At the sX-LDA level, a (100)-oriented surface of Zn₅S₃Se₂ (Imm2, orthorhombic) (7.7 Å thick layer) shows an ionization energy of 6.75 eV.

According to r2SCAN+D3(BJ), an isolated sheet of Mo₂SSe₂Te (Cm, monoclinic) (1-layer-thick film) (remark: doubtful) has an ionization energy of 5.57 eV.

According to r2SCAN+SOC, a (001)-oriented surface of IrInO₄ (P2₁/c, monoclinic) (5.2 Å thick layer) has an ionization energy of 6.03 eV.

According to r2SCAN, a (100)-oriented surface of KNa₄I₅ (Immm, orthorhombic) (6.9 Å thick layer) has an ionization energy of 5.57 eV.

At the rev-vdW-DF2 level, a (100)-oriented surface of Li₂TlAsS₄ (I-42m, tetragonal) (16.5 Å thick layer) shows an ionization energy of 6.00 eV.

According to r2SCAN+D3(BJ), an isolated sheet of Bi₂In₂Sb₂Te₉ (Cm, monoclinic) (2 ML) (remark: doubtful) has an ionization energy of 5.21 eV.

At the HSE12s level, a (110)-oriented surface of Sr₃In₂As₄ (C2/m, monoclinic) (12.1 Å thick layer) shows an ionization energy of 3.92 eV.

According to HSE03, the (010) surface of Pb3SnS4 (C2/m) (4.1 Å film) has an ionization energy of 5.06 eV.